Calculated properties

[HSE06 ΔSCF] bilayer of a-HfO2 on top of a-In3GaZn2O8, In atom (bonded to 5 O at 2.05 to 2.32 Å; 2.2 Å from the defect's centre; 3.8 Å into the amorphous In3GaZn2O8 from the interface) at an O vacancy with added 2 H (charge +4; 2.1 Å into the amorphous In3GaZn2O8 from the interface) in a stack (remark: atoms' shifts narrowly missed their lab check; one small model of the interface; includes a wider rearrangement of the stack; the passivant doesn't stay bonded at the defect): ΔEB(In 3d) referenced to the average line position inside the a-In3GaZn2O8 layer without the defect = 1.43 eV
[DFT (r2SCAN)] Pt2Si in I4/mmm, tetragonal, in shear on (011) along [11-1], other stresses relaxed: true shear stress τ at γ = 1.4% = 0.97 GPa, true shear stress τ at γ = 2.4% = 1.74 GPa, true shear stress τ at γ = 3% = 2.14 GPa, true shear stress τ at γ = 3.5% = 2.53 GPa, true shear stress τ at γ = 4.4% = 3.14 GPa, true shear stress τ at γ = 5.2% = 3.54 GPa
[hybrid DFT (HSE06)] interstitial oxygen near the interfaces of SiO2 with the two polar faces of GaN, 0.2 Å into the GaN from interface 1, the Ga face, (0001), of GaN against SiO2, bonded to 2 Ga + 1 N at charge +2, bonded to 3 Ga at charge -2 (remark: one site in one model; this method missed its lab check): +1/0 CTL relative to the GaN VBM = 0.51 eV, (+1/0) charge transition level below the CBM of GaN = 2.70 eV, (+1/0) charge transition level above the a-SiO2 VBM = 1.54 eV, E_CBM(a-SiO2) − ε(+1/0) = 5.93 eV, 0/-2 CTL relative to the GaN VBM = 2.25 eV, (0/-2) charge transition level below the CBM of GaN = 0.96 eV
[r2SCAN+rVV10 on rev-vdW-DF2 geometries] bare rutile SnO2(110), ordered monolayer of the carboxylic acid C13H10O2 (R-COOH → RCOO* + H*, R = biphenyl-4-yl, H* on a surface anion), 4.66 molecules per nm², 2 per cell (remark: this kind of calculation missed its lab check; sensitive to the slab's thickness; such changes were mostly too negative; not every molecule is bonded to the surface; protons moved, so the layer isn't quite the equation's product): vacuum level shift ΔE_vac on coating, excluding band bending = -2.92 eV
[HSE06 on r2SCAN geometries] amorphous Ga2O3, O atom (bonded to 3 Ga; 3.43 Å from the defect) at an O vacancy holding one H (charge -1; as H on metal; the missing O was bonded to 3 Ga; nearest metals Ga at 1.5 Å, Ga at 1.8 Å, Ga at 2.2 Å, Ga at 3.3 Å and Ga at 3.4 Å) (remark: such values missed their lab check; a learned potential made the glass; metals trap two of the electrons): ¹⁷O C_Q = 5.57 MHz
[RPBE] single Al atom adsorbed at the B step edge (triangular microfacet) of Pd(111) (remark: the adatom is metastable, as it's lower once it enters or rearranges the surface; the slab's magnetism may be an artefact): energy at the lower step edge relative to the terrace = -0.898 eV
[HSE06 on r2SCAN geometries] amorphous Ga-Zn oxide (Ga:Zn = 1:5), Zn atom (bonded to 4 O at 1.98 to 2.12 Å), defect-free, quenched sample 3 (remark: such values missed their lab check; a learned potential made the glass): ⁶⁷Zn C_Q = -23.4 MHz
[PBEsol on HSE06 geometries] C in Fd-3m, Sn on C's site next to a vacancy of C, charge 0, spin 1, about D3d symmetry, nucleus: Sn with 6 C at 2.09 Å, part of the defect, 2.09 Å from the atom with the most spin (remark: the isotropic part lacks core polarization): Fermi contact term of the ¹¹⁹Sn hyperfine interaction = 534 MHz, axial component b of the tin-119 hyperfine tensor (A∥ = A_iso + 2b) = -11.8 MHz
[LAK on r2SCAN geometries] a-InGaZnO (In:Ga:Zn = 2:1:1), Ga atom (bonded to 5 O; 3.08 Å from the defect) at an O vacancy holding one H (charge +1; as H on metal; the missing O was bonded to 3 In; nearest metals In at 1.9 Å, In at 2.1 Å, In at 2.3 Å, In at 3.1 Å and Ga at 3.3 Å) (remark: such values missed their lab check; a learned potential made the glass): nuclear quadrupole coupling constant C_Q of ⁷¹Ga = 15.4 MHz
[r2SCAN+rVV10] amorphous SiO2 (OH/Si = 1/6, modeled as Si36O75H6), reaction Si-OH + H2S → Si-SH + H2O of one molecule with one Si-OH bond, at one 1.61 Å bond picked for a low transition state, with the attacked Si bonded to 4 O, and the leaving O to 1 H and 1 Si at an angle of 125° to the bond (remark: the glass is a bond-switching model): ZPE correction to the energy of the unreacted molecule next to the bond (relative to the free gas and bare glass) = 0.08 eV, zero-point vibrational energy correction to ΔE_rxn (from the separated molecule and glass, by-product taken out to the gas phase) = 0.05 eV
[r2SCAN + Landauer transport] Mg at the Σ3 (112)[1-10] symmetric tilt grain boundary (coherent twin) in bcc W, substituting for W, 8.13 solute atoms per nm² (remark: this method missed its lab check on pure metals' clean boundaries; the functionals differ widely on the added resistance; may not be converged): excess specific resistance relative to the clean boundary = 0.629 fΩ m², resistance–area product (RA) = 1.62 fΩ m², mean electron reflectivity = 57.6 %, area-normalized Landauer conductance = 0.3547 ×10¹⁵ S/m²
[r2SCAN with HSE06 band edges] bixbyite In2O3 in Ia-3, cubic, Ca-for-In substitution (CaIn), on the 24d site with 6 O neighbours at a mean 2.19 Å (remark: the host's gap may be too narrow; the carriers probably lie mostly on the host's atoms; this method missed its lab check): (+1/-1) transition level above the valence band = 0.91 eV, (+1/-1) transition level below the conduction band = 1.70 eV
[r2SCAN with HSE06 band edges] cubic BAs, Rh-for-B substitution (RhB), in the growth that favours it most, with chemical potentials relative to the elements of -1.96 eV for Rh and -0.24 eV for B (remark: not checked against measurements): E_f(q = +2, EF = E_VBM) = 3.31 eV, E_f(q = 0, EF = E_VBM) = 4.14 eV, E_f(q = -1, EF = E_VBM) = 5.67 eV, E_f(q = -2, EF = E_VBM) = 8.00 eV, formation energy (EF = Eg/2) = 4.14 eV
[r2SCAN+rVV10] β-phase Si3N4(0001) at coverages of 6.0 NH2 nm⁻² and 6.0 NH nm⁻², reaction N-H* + N-Zr(NMe2)3* → (N)2Zr(NMe2)2* + HNMe2 (later ligand exchange; following N-H* + Zr(NMe2)4 → N-Zr(NMe2)3* + HNMe2; the grafted Zr is bonded to one NH and one NH2 of the surface), 1.50 nm² cell: ΔZPE‡ = -0.13 eV
[DFT (r2SCAN)] extra Cl atom at the dangling bond of a C atom bound to three Si atoms in the vicinity of the Al2O3/4H-SiC(0001) interface, 1.0 Å into the 4H-SiC from interface 2, the C face, (000-1), of 4H-SiC against Al2O3 (remark: one site in one model; a metastable level in HSE06; a lower structure may be missing; includes a wider rearrangement of the stack; the carrier is trapped on other atoms nearby; the same calculation in HSE06 missed its lab check): ε(0/-1) − E_VBM, 4H-SiC = 0.82 eV
[PBE0-D3(BJ)//ωB97X-D3(BJ)] the reactant complex of the gas-phase protolysis Ti(NH2)3Br + NH3 → Ti(NH2)4 + HBr, singlet (remark: not checked against measurements): enthalpy change from the free reactants at 298 K = -37.9 kJ/mol
[DFT (r2SCAN)] amorphous indium zinc oxide with an atomic In:Zn ratio of 1:2, O atom (bonded to 2 In and 2 Zn; to 2 In and 3 Zn without the defect; 1.97 Å from the defect) at interstitial H (charge +1; as a hydroxyl; nearest metals Zn at 2.5 Å, Zn at 2.5 Å, Zn at 2.7 Å, Zn at 2.7 Å and In at 2.8 Å) (remark: not checked against measurements; a learned potential made the glass; without the cell's charged background, about 0.2 eV higher per unit of positive charge; with the core hole its sign may differ): O 1s XPS binding energy shift (initial-state approximation) referenced to the mean of all O sites in the defect-free film = 0.31 eV, change in the atom's initial-state O 1s binding energy on introducing the defect = 0.39 eV
[DFT (r2SCAN)] Sc solute at the CSL-matched Mo(110)‖Ru(0001) interface, one solute atom per 1.05 nm², matched at 15:16 surface cells, rotated by 24.7°, Ru strained by 3% and 0.9% (remark: this method missed its lab check; an idealized interface, with no sites tried inside the Ru): Rice-Wang change in work of separation per solute atom, solute on the Mo fracture surface (negative if embrittling) = -0.67 eV, solute-induced change in work of separation, with the solute on the Mo side after fracture = -0.10 J/m2
[HSE06 on r2SCAN geometries] La interstitial in a-MgSiO3, charge +3, Fermi level at mid-gap, mean over cells' lowest sites (remark: not checked against measurements; a learned potential made the glass): E_sol vs. isolated La atom = -9.18 eV
[TASK on r2SCAN geometries] 4H-SiC (P63mc) doped with cadmium to 1.3×10²¹ cm⁻³ (2.78% of the silicon sites), periodic array of neutral dopants, site beside 4 C (hexagonal), at the undoped r2SCAN lattice, site symmetry 3m, no spin-orbit coupling (remark: not checked against measurements; another form is close in energy, and other methods may prefer it; one dopant per cell can't show mixed charge states): number of free carriers each dopant contributes to the host bands = 0.00
[ωB97X-D3(BJ)] product complex of the gas-phase ligand exchange GeH4 + Al(N(CH3)2)3 → GeH3N(CH3)2 + AlH(N(CH3)2)2, singlet: r(Ge–H) of the scissile bond = 3.54 Å, bond order (Mayer) of the Ge–H bond broken on going from reactants to products = 0.00, r(Al–N) of the scissile bond = 2.03 Å, bond order (Mayer) of the Al–N bond broken on going from reactants to products = 0.52, separation of the germanium and nitrogen atoms between which the reaction forms a bond = 1.92 Å, MBO of the Ge–N bond that forms in the reaction = 0.79
[DFT (r2SCAN)] Nb2N in P-31m, trigonal, interstitial Cr (Cr_{i}) diffusion: Bader charge on Cr in the most stable configuration = -0.69 e, Cr magnetic moment in the lowest-energy configuration = 0 μ_B, defect relaxation volume in the ground state = 15.3 Å³, closest Cr-N contact in the lowest-energy structure = 2.15 Å, closest Cr-Nb contact in the lowest-energy structure = 2.35 Å
[hybrid DFT (HSE06)] zinc blende BN, C-C pair (CB–CB), charge +1, spin 1/2, about Cs symmetry, nucleus: N with 1 C at 1.45 Å and 3 B at 1.57 to 1.60 Å, 1.45 Å from the atom with the most spin: atomic p spin population ρp (PAW sphere) = -0.008 electrons
[LAK on r2SCAN geometries] a-InGaZnO (In:Ga:Zn = 3:1:1), O atom (bonded to 3 In and 1 Zn; 3.06 Å from the defect) at an O vacancy holding two H (charge +2; as one H on metal and a hydroxyl; the missing O was bonded to 3 In and 1 Zn; nearest metals In at 2.1 Å, In at 2.2 Å, Zn at 2.7 Å, In at 2.7 Å and Zn at 2.9 Å) (remark: such values missed their lab check; a learned potential made the glass): ¹⁷O C_Q = 1.43 MHz
[DFT (r2SCAN)] chlorine atom replacing aluminum at the Σ3 [1-10](111) symmetric tilt grain boundary in IrAl of CsCl type, substituting on the most compressed Al site, one solute atom per 0.62 nm² (remark: not checked against measurements): segregation energy relative to a substitutional site in bulk IrAl (negative = favorable segregation) = -1.55 eV
[DFT (r2SCAN)] amorphous In-Zn oxide (In:Zn = 1:1), O atom (bonded to 1 In and 3 Zn; 2.79 Å from the defect) at an O vacancy (charge +2; the missing O was bonded to 2 In and 2 Zn; nearest metals Zn at 2.1 Å, Zn at 2.2 Å, In at 2.3 Å, In at 2.8 Å and In at 3.3 Å) (remark: such values missed their lab check; a learned potential made the glass): ¹⁷O C_Q = 1.66 MHz, ηQ = 0.61
[HSE06 on r2SCAN geometries] amorphous indium zinc oxide with an atomic In:Zn ratio of 5:1, O atom (bonded to 3 In at 2.13 to 2.15 Å), defect-free, quenched sample 7 (remark: such values missed their lab check; a learned potential made the glass; the sign means little, as η is near 1): ¹⁷O C_Q = 2.75 MHz
[DFT (r2SCAN)] Ag at the coincidence interface of Ru(0001) with Ti(0001), one solute atom per 1.01 nm², matched at 16:13 surface cells, rotated by 13.9°, Ti strained by 2.2% and 2.2% (remark: not checked against measurements; an idealized interface, with no sites tried inside the Ti; a lower structure may exist; the conductor would break within itself first): E_seg^FS (solute on the Ti fracture surface vs. substitutional in bulk Ru, negative if bound) = -2.04 eV
[r2SCAN+rVV10] Y,H-codoped monoclinic ZrO2 (P21/c) with Y on 6.25% of cation sites and H on 3.12% of anion sites, stress-free, one quasi-random Zr30Y2O62H2 cell: mean Bader charge on Y atoms = 2.22 e, mean Bader charge on Zr atoms = 2.68 e, mean Bader charge on O atoms = -1.35 e, mean Bader charge on H atoms = -0.64 e
[RPBE] Al3Ta in I4/mmm, tetragonal, D022 structure, under a constant hydrostatic pressure of 8 GPa, in tension along [001], other stresses relaxed, stress and strain counted from the hydrostatic state (remark: past the first instability in r2SCAN): true stress at 17.5% tensile strain = 33.3 GPa, true stress at 20% tensile strain = 35.0 GPa, true stress at 22.5% tensile strain = 36.1 GPa, true stress at 25% tensile strain = 36.7 GPa, true stress at 27.5% tensile strain = 36.8 GPa, true stress at 30% tensile strain = 36.6 GPa
[RPBE on r2SCAN geometries] VN in P-6m2, hexagonal, Si-for-N substitution (Si_{N}) (remark: not checked against measurements): solution energy of Si relative to bulk Si and N2 = 5.85 eV
[transition-state theory with Eckart tunneling on PW6B95-D3(BJ)//ωB97X-D3(BJ)] the gas-phase ligand exchange Sc(Me-amd)Cp2 + Si2H6 → ScHCp2 + CH3NC(CH3)N(CH3)SiH2SiH3, Me-amd: N,N'-dimethylacetamidinate (remark: not checked against measurements): log10 rate constant (cm3 molecule-1 s-1, 100 °C, high-P limit) = -29.1, log10 rate constant (cm3 molecule-1 s-1, 200 °C, high-P limit) = -24.7, log10 rate constant (cm3 molecule-1 s-1, 300 °C, high-P limit) = -22.1, log10 rate constant (cm3 molecule-1 s-1, 400 °C, high-P limit) = -21.0